Simulation summary

Formula & Space group & Theory & Ga 4p orbital occupancy per atom & E$_{F}$-referenced center of mass of the occupied Ga 4p partial DOS [eV] \\
\hline
CuZn11Ga17 & Cm & r2SCAN meta-GGA & 2.3 & -4.14 \\